formula, case, functional, remark, indium-115 quadrupolar coupling C_Q [MHz]
amorphous In-Ga-Zn oxide (In:Ga:Zn = 4:1:1), "In atom (bonded to 6 O; to 5 O without the defect; 1.99 Å from the defect) at an O vacancy (charge +2; the missing O was bonded to 2 In and 1 Ga; nearest metals In at 2.0 Å, Ga at 2.1 Å, In at 2.7 Å, Zn at 3.1 Å and Ga at 3.1 Å)", LAK on r2SCAN geometries, "such values missed their lab check, which had only other elements; a learned potential made the glass", 144
"In-Ga-Zn oxide (amorphous, 3:2:1 metal atomic ratio)", "In atom (bonded to 5 O; 3.54 Å from the defect) at interstitial H (charge -1; as H on metal; nearest metals Ga at 1.7 Å, Zn at 1.7 Å, Ga at 2.4 Å, In at 2.9 Å and In at 2.9 Å)", HSE06 on r2SCAN geometries, "such values missed their lab check, which had only other elements; a learned potential made the glass; usually not the lowest form at this charge", 279